ZnF₂(110) surface with one added formula unit of ZnF₂, ligand transfer F* + Sn(acac)2 → acac* + SnF(acac), which hands acac to the added Zn atom (originally bonded to 5 F), surface area of 1.65 nm² per cell / rev-vdW-DF2//r2SCAN+rVV10 (remark: r2SCAN+rVV10 missed its lab check on barriers; a higher saddle may lie on the way; a lower path may exist; a more strongly bound state lies off this path; the saddle covers only a later part of the step) / effective activation energy Ea,eff (largest uphill climb from any state to a later one, desorption included) 0.80 eV
boron and gadolinium co-doped zinc blende AlN, 4.17 at.% B and 4.17 at.% Gd on the cation sublattice, stress-free, Al₄₄B₂Gd₂N₄₈ SQS supercell, one configuration / DFT (LDA) (remark: the same calculation in HSE06 missed its lab check; 4f levels left out) / theoretical bandgap energy (counting any defect levels) 2.84 eV
wurtzite aluminum nitride (P6₃mc), Zn–S defect pair (Zn_Al–S_N), charge +1, spin 1/2, about Cs symmetry, nucleus: Al with 4 N at 1.89 to 1.91 Å, 1.91 Å from the atom with the most spin / DFT-HSE06 (remark: the isotropic part lacks core polarization) / smallest-magnitude principal value of the ²⁷Al hyperfine tensor -20.7 MHz / intermediate-magnitude principal component of A(²⁷Al) -22.3 MHz / largest-magnitude principal value of the ²⁷Al hyperfine tensor -22.8 MHz
(3NH₂ + NH₃)/GaN(0001) with one adsorbate on each top-layer Ga, C atom (in C5HF6O2, which has no bond to the surface; bonded to O and 2 C; one of 2 alike) of reacted hexafluoroacetylacetone (enol) (split into C5HF6O2 (with no bond to the surface) and H (on N)), θ = 0.95 nm⁻² / r2SCAN ΔSCF on r2SCAN+rVV10 geometries (remark: not checked against measurements; the slab has an unscreened polarization field; other products may be lower) / core-level C 1s binding-energy shift (relative to C bonded to O and 2 C in gaseous Hhfac, a mean over 2 such atoms) -3.31 eV / initial-state part of the C 1s shift (relative to C bonded to O and 2 C in gaseous Hhfac, a mean over 2 such atoms) -2.14 eV / final-state (screening) part of the C 1s shift (relative to C bonded to O and 2 C in gaseous Hhfac, a mean over 2 such atoms) -1.17 eV
a Ga vacancy near the interface of Si3N4 on the polar faces of Al0.25Ga0.75N, 0.7 Å into the Al0.25Ga0.75N from interface 1, the metal face, (0001), of Al0.25Ga0.75N against Si3N4, at a site bonded to 4 N / DFT-HSE06 (remark: one site in one model; a metastable level; this method missed its lab check) / defect transition level above the valence band of Al₀.₂₅Ga₀.₇₅N for charge 0 → -1, without lattice relaxation after the transition 2.32 eV / ionic relaxation energy in charge state -1 after a vertical transition from charge state 0 0.65 eV / defect transition level above the valence band of Al₀.₂₅Ga₀.₇₅N for charge -1 → 0, without lattice relaxation after the transition 1.12 eV / ionic relaxation energy in charge state 0 after a vertical transition from charge state -1 0.55 eV / mass-weighted structural difference between the equilibrium geometries in charge states 0 and -1 1.9 amu^½ Å
m-hafnium oxide, W–Al defect pair (W_Hf–Al_Hf), charge -1, spin 1, about C1 symmetry, nucleus: O with 1 W at 2.14 Å and 3 Hf at 2.15 to 2.26 Å, 2.14 Å from the atom with the most spin / DD-PBE0 on HSE06 geometries / ¹⁷O isotropic hyperfine coupling constant 0.58 MHz / ¹⁷O anisotropic hfi parameter (A∥ − a)/2 2.28 MHz / oxygen-17 quadrupole coupling constant (QCC) -1.93 MHz / spin density integrated over the atom's Voronoi cell 0.068 electrons
an extra Ru atom in amorphous TeO2, charge +1, Fermi level at mid-gap, mean over cells' lowest sites / PBEsol on r2SCAN geometries (remark: not checked against measurements; a learned potential made the glass) / E_sol (ref. bulk Ru) 1.18 eV / E_sol (ref. free Ru atom) -6.59 eV
B1 magnesium oxide, Co-on-Mg substitution, spin magnetic moments of 0 and 1 μB in charge states +1 and 0, respectively, metastable in charge state 0 / DFT-HSE06 (remark: the spin is unsure; a lower electronic state was found) / generalised configuration coordinate offset ΔQ between the +1 and 0 charge states 1.45 amu^½ Å / maximum atomic displacement between charge states +1 and 0 0.16 Å
transition state for F diffusion into Si-terminated PtSi(011), cell axes b < a < c, 1.3 F per nm², between the most stable adsorption site and the most stable site within the top 2.37 Å / rev-vdW-DF2 (remark: the saddle leads to a state with a displaced host atom) / max. host atom displacement 1.72 Å / host-lattice strain energy 2.46 eV
Mg_3 cluster on monolayer MoSe₂, adsorption only, no surface reaction / rev-vdW-DF2 (remark: the same calculation in r2SCAN+rVV10 missed its lab check) / ΔE(upright or heaped − flat-lying) 0.44 eV
antiparallel CdI₂-type ZnCl₂ bilayer, sliding path from AbC AcB stacking to AbC BaC stacking, stacking listed bottom to top, anions in uppercase / DFT (LDA) (remark: not checked against measurements; the LDA lacks long-range dispersion) / interlayer adhesion energy 6.95 meV/Å^2
gaseous GeHCl, name: chlorogermylene / G0W0@ωB97X-D3(BJ)//ωB97X-D3(BJ) / binding energy of occupied level 1, counted from the highest, with levels of like energy grouped 9.7 eV / binding energy of occupied level 2, counted from the highest, with levels of like energy grouped 12.0 eV / binding energy of occupied level 3, counted from the highest, with levels of like energy grouped 12.9 eV / binding energy of occupied level 4, counted from the highest, with levels of like energy grouped 17.4 eV
zinc-blende gallium arsenide (F-43m), Mg–B defect pair (Mg_Ga–B_Ga), charge -1, Cs symmetry, local vibrational mode: the 5th highest of 6 / DFT-r2SCAN / kinetic energy distribution (KED) fraction for the Mg atom in the defect 0.75 / fraction of the mode's kinetic energy on one As atom 2.55 Å from the defect Mg atom 0.12 / fraction of the mode's kinetic energy on one As atom 2.14 Å from the defect B atom 0.10 / vibration angle of the defect's Mg atom from a ⟨110⟩ direction 8 degrees
reaction HfH(cyclo[CCHCHCHCH])Cp(NH)Cl* → HfH(cyclo[CCHCHCHCH])(NH)Cl* + (Cp)* on Hf/N-terminated HfN(100) / r2SCAN+rVV10//rev-vdW-DF2 (remark: the same calculation in rev-vdW-DF2 missed its lab check) / energy barrier for the surface reaction from the adsorbed initial state 1.61 eV
zircon-type ZrSiO₄, interstitial B, most stable configuration on the diffusion path / DD-r2SCAN (remark: a rival form or path lies close; not checked against measurements) / algebraically smallest eigenvalue of Pij, the elastic dipole tensor, in the -1 charge state with EF at the valence-band edge (positive if the crystal expands) 8.5 eV / P2 (principal elastic dipole components ordered P1 ≤ P2 ≤ P3, positive = expansive), q = -1, EF = E_VBM 26.4 eV / maximum principal elastic dipole, charge -1, EF − E_VBM = 0 (positive for expansion) 31.6 eV
substrate-free ZrO₂ film with a thickness of 6 cation layers, cut parallel to the (010) plane of the polar Pca21 crystal, polar axis along c, 2 NH₃ adsorbed on each surface per 27 Å² cell / one-shot HSE06 on r2SCAN+rVV10 orbitals and geometries (remark: not checked against measurements; the bare film is only metastable) / binding energy per adsorbed NH₃ relative to the pristine film (negative for favorable binding) -0.977 eV
alpha-quartz silica (P3₂21), K–B defect pair (Kᵢ–B_Si), minimum-energy configuration at every charge state / DFT-HSE06 (remark: the supercell may bias an open shell's anisotropy; depends on the cell's size; not checked against measurements) / (+1/0) charge transition level above the VBM at -1.5% hydrostatic volume change 1.437 eV / ε(+1/0) − E_VBM for the lowest-energy orientation under [100] uniaxial stress at -1% strain 1.479 eV / ε(+1/0) − E_VBM for the lowest-energy orientation under [100] uniaxial stress at +1% strain 1.494 eV
the aqueous cleavage of the Si-O bond of SiF3-OAl(OH)2(H2O) (a cluster model of a silicate of Al) by HF with H3O⁺, 3 further explicit waters, etchant at 1 mol/L, its parts already together, associative path / ωB97M-V/SMD//B3LYP-D4 (remark: this method missed its lab check; includes the metal's uptake of water; the metal may hold too few waters; forms with a further bridge, which can be much lower, were left out) / reactant complex (RC) electronic energy relative to infinitely separated reactants -152.4 kJ mol⁻¹ / electronic energy of transition state 1 (silicon–fluorine bond formation) referenced to the infinitely separated reactants -138.3 kJ mol⁻¹ / electronic energy of INT1 (adduct) relative to the isolated reactants -166.7 kJ mol⁻¹ / electronic energy of the second saddle point (2 H transferred) relative to the separated-reactant asymptote -117.3 kJ mol⁻¹ / INT2 (adduct) electronic energy relative to infinitely separated reactants -141.6 kJ mol⁻¹ / electronic energy of TS3 (Si–O bond formation) relative to separated reactants -130.5 kJ mol⁻¹
α-alumina (R-3c), vacancy–Ga defect pair (V_O–Ga_Al), charge -2, atom: Al with 5 O at 1.87 to 2.11 Å and 1 Ga at 2.33 Å, 2.3 Å from the defect / r2SCAN ΔSCF (remark: such values missed their lab check, which had only other elements) / Al 2p BE shift vs. pristine crystal -2.64 eV / initial-state component of the aluminum 2p XPS chemical shift, referenced to the defect-free host -2.00 eV / final-state term of the Al 2p CLS (referenced to the defect-free bulk) -0.64 eV
interstitial boron at the (211) twin boundary in C11b WSi₂, areal solute density 1/0.85 nm⁻² / DFT-r2SCAN (remark: not checked against measurements) / surface segregation energy from an interstitial site in bulk WSi₂, solute at its most stable site on either fracture surface (negative if bound) -2.76 eV
metathesis reaction CoCl₂ + SiH₂Cl₂ → CoHCl + SiHCl₃ in the gas phase / r2SCAN-D4//ωB97X-D3(BJ) (remark: not checked against measurements; the saddle lies below the separated products) / enthalpic barrier on the quartet potential energy surface at 298 K with respect to infinitely separated reactants 36.8 kJ mol⁻¹
Ge(100)-(2×1) surface with every surface dimer terminated by one F per atom, etch step (*Ge)GeF3 + Br(g) → *Ge• + GeBrF3(g) (Br• breaking the last Ge-Ge back bond; once the site has reacted with 2 F2), surface area of 1.28 nm² per cell / RPBE//r2SCAN+rVV10 (remark: not checked against measurements; other bonds change too; without the halogen atom's spin-orbit coupling) / overall reaction energy, separated reactants to separated products -2.12 eV / reaction energy to the adsorbed products, referenced to the separated reactants, excluding desorption -1.68 eV
one carbon atom adsorbed on a 1T-phase PtSe₂ monolayer / r2SCAN+rVV10 / d_min(adatom–Se) at the saddle point of the lowest-energy hopping path 1.93 Å / zTS − z_top(clean) for the lowest-barrier hop 1.06 Å / Bader charge at the saddle point for the most favorable hop -0.41 e / magnitude of the adatom's Hirshfeld spin moment at the transition state of the lowest-barrier hop 0.88 μ_B
glassy Ga₂O₃, H atom (neighbours Ga at 1.60 Å (which has 3 O), Ga at 1.98 Å (4 O); nearest O at 2.62 and 2.64 Å) at an O vacancy holding two H (charge 0; as two H on metals; the missing O was bonded to 3 Ga; nearest metals Ga at 1.7 Å, Ga at 2.1 Å, Ga at 2.9 Å, Ga at 3.2 Å and Ga at 3.5 Å) / DFT-r2SCAN (remark: such values missed their lab check, which had only other elements; a learned potential made the glass) / nuclear quadrupole coupling constant C_Q of ²H 0.070 MHz / EFG asymmetry parameter η 0.30
the aqueous cleavage of the B-O bond of B(OH)2-OSi(OH)3 (a cluster model of borosilicate glass) by water, 6 further explicit waters, in pure water, associative path / ωB97M-V/SMD//B3LYP-D4 (remark: this method missed its lab check) / ΔE‡_elec(gas) contribution to ΔG‡ (25 °C) -4.6 kJ mol⁻¹ / implicit-solvent correction to the activation free energy at 25 °C -15.8 kJ mol⁻¹ / zero-point component ΔE_ZPE of the Gibbs activation energy at 25 °C 4.0 kJ mol⁻¹ / finite-temperature enthalpy correction to the Gibbs free energy barrier (without ZPVE) at 25 °C -6.8 kJ mol⁻¹ / ΔG‡ − ΔH‡ at 25 °C (entropic term, −TΔS‡) 64.9 kJ mol⁻¹
amorphous indium zinc oxide with an atomic In:Zn ratio of 1:3, Zn atom (bonded to 4 O; 3.56 Å from the defect) at an O vacancy holding two H (charge +2; as one H on metal and a hydroxyl; the missing O was bonded to 1 In and 3 Zn; nearest metals In at 1.9 Å, Zn at 2.2 Å, Zn at 2.2 Å, Zn at 2.3 Å and In at 3.3 Å) / HSE06 on r2SCAN geometries (remark: such values missed their lab check; a learned potential made the glass) / ⁶⁷Zn quadrupolar coupling constant C_Q 12.9 MHz
Mg/W co-substituted rutile TiO₂ (1 Mg and 1 W per 16 f.u., each replacing one Ti), putative ground state (lowest found), stress-free, Fmm2 / r2SCAN+rVV10 (remark: not checked against measurements) / maximum atomic displacement of O relative to its ideal position 0.13 Å
reaction Ru(CH2CHCHCH2)(PhEt)* → Ru(PhEt)* + CH2CHCHCH2* on Ru(0001) precovered with 0.6 PhEt per nm², 1.59 nm² cell, PhEt: ethylbenzene / harmonic transition-state theory on RPBE//rev-vdW-DF2 (remark: a bond is so stretched that an adsorbate may be little more than its pieces; the barrier may be far too high, as the path may not begin at the reactant's lowest pose; DFT didn't follow the whole path; may be too fast, as any rise to the separated fragments isn't counted) / log10 of the forward rate constant in s⁻¹ at 200 °C 2.3 / log10 of the forward rate constant in s⁻¹ at 300 °C 4.2 / log10 of the forward rate constant in s⁻¹ at 400 °C 5.5
diffusion of the interstitial O along the Σ9 (221)[1-10] symmetric tilt grain boundary in CsCl-type RuAl / DFT-PBEsol (remark: not checked against measurements) / segregation energy of the defect from the RuAl lattice interior (negative = trapped at the boundary) -1.31 eV
bare CoSi2(111), ending in a Si-Co-Si trilayer, ordered monolayer of the amine C4H11N (R-NH2 → RNH2*, R = butyl) / BEEF-vdW on rev-vdW-DF2 geometries (remark: not checked against measurements; a small difference, which magnifies errors; at one density or more, not every molecule is bonded to the surface) / differential reaction energy per molecule from 3.28 to 4.10 molecules/nm² (negative = favorable) -0.5 eV / differential reaction energy per molecule from 4.10 to 5.47 molecules/nm² (negative = favorable) 0.7 eV
W on Ti's site in amorphous Ti35Al15N50, mean over sites / RPBE on r2SCAN geometries (remark: not checked against measurements; a learned potential made the glass; some hops differ from the host atom's; sites were chosen for an easy hop of the host's atom) / solute–vacancy binding energy for an adjacent Ti vacancy (positive = attraction) 0.05 eV / relative activation energy for vacancy hopping vs Ti (barrier difference less binding) 0.11 eV
W (tungsten) (Pm-3n), Mo diffusion by exchange with a vacancy, replacing tungsten, with a tungsten-site vacancy as its partner / DFT-r2SCAN (remark: not checked against measurements) / diffusion barrier along [100] 2.96 eV / upper bound on the 3D migration barrier 3.05 eV / highest transition-state energy among the impurity hops, referenced to the ground-state impurity–vacancy complex 1.90 eV / solute–vacancy binding energy (positive = attractive) 0.03 eV